Simulation summary

## a-InGaZnO4 (low density, 5.24 g/cc), Zn atom (bonded to 4 O; 3.19 Å from the defect) at an O vacancy holding two H (charge +2; as one H on metal and a hydroxyl; the missing O was bonded to 2 Ga and 2 Zn; nearest metals Ga at 1.8 Å, Ga at 1.9 Å, Zn at 2.6 Å, Zn at 3.4 Å and Zn at 3.6 Å)
HSE06 on r2SCAN geometries results
remark: such values missed their lab check; a learned potential made the glass; includes a lasting rearrangement of the glass; the sign means little, as η is near 1
quadrupole coupling C_Q of ⁶⁷Zn: -34.6 MHz

## a-GaZnO (Ga:Zn = 1:1), Zn atom (bonded to 4 O at 1.85 to 2.04 Å), pristine structure from quench run 1
r2SCAN with semicore states results
remark: such values missed their lab check; a learned potential made the glass
quadrupole coupling C_Q of ⁶⁷Zn: -21.2 MHz

## a-GaZnO (Ga:Zn = 5:1), Zn atom (bonded to 4 O; 3.64 Å from the defect) at an O vacancy holding one H (charge -1; as H on metal; the missing O was bonded to 3 Ga; nearest metals Ga at 1.3 Å, Ga at 2.0 Å, Ga at 2.4 Å, Ga at 3.0 Å and Ga at 3.5 Å)
HSE06 on r2SCAN geometries results
remark: such values missed their lab check; a learned potential made the glass; metals trap two of the electrons, and in HSE06 such forms are almost never as stable as charge +1
quadrupole coupling C_Q of ⁶⁷Zn: 38.4 MHz

## a-InZnO (In:Zn = 1:2), Zn atom (bonded to 5 O at 1.94 to 2.22 Å), pristine structure from quench run 1
HSE06 on r2SCAN geometries results
remark: such values missed their lab check; a learned potential made the glass
quadrupole coupling C_Q of ⁶⁷Zn: -29.8 MHz

## amorphous indium gallium zinc oxide with an atomic ratio of In:Ga:Zn = 1:1:2, Zn atom (bonded to 4 O; 3.26 Å from the defect) at an O vacancy holding one H (charge +1; as H on metal; the missing O was bonded to 1 In, 1 Ga and 1 Zn; nearest metals Ga at 1.6 Å, In at 2.1 Å, Zn at 2.4 Å, Zn at 3.2 Å and Zn at 3.3 Å)
HSE06 on r2SCAN geometries results
remark: such values missed their lab check; a learned potential made the glass
quadrupole coupling C_Q of ⁶⁷Zn: -16.0 MHz

## a-InZnO (In:Zn = 1:5), Zn atom (bonded to 4 O; 2.69 Å from the defect) (the higher in coupling of 2 such) at interstitial H (charge -1; as H on metal; nearest metals Zn at 1.6 Å, Zn at 1.7 Å, Zn at 2.7 Å, Zn at 2.7 Å and Zn at 2.8 Å)
HSE06 on r2SCAN geometries results
remark: such values missed their lab check; a learned potential made the glass; usually not the lowest form at this charge
quadrupole coupling C_Q of ⁶⁷Zn: -14.9 MHz

## a-InZnO (In:Zn = 1:3), Zn atom (neighbours O at 1.97, 1.97, 2.00 and 2.04 Å; nearest metal Zn at 2.87 Å; 3.69 Å from the defect) at an O vacancy (charge +2; the missing O was bonded to 3 In and 1 Zn; nearest metals In at 2.0 Å, In at 2.2 Å, In at 2.6 Å, Zn at 2.8 Å and Zn at 2.9 Å)
LAK on r2SCAN geometries results
remark: such values missed their lab check; a learned potential made the glass; includes a lasting rearrangement of the glass
quadrupole coupling C_Q of ⁶⁷Zn: 22.6 MHz
field-gradient asymmetry η: 0.82

## amorphous indium gallium zinc oxide with an atomic ratio of In:Ga:Zn = 2:1:3, Zn atom (bonded to 5 O at 1.94 to 2.24 Å), pristine structure from quench run 2
HSE06 on r2SCAN geometries results
remark: such values missed their lab check; a learned potential made the glass; the sign means little, as η is near 1
quadrupole coupling C_Q of ⁶⁷Zn: 15.1 MHz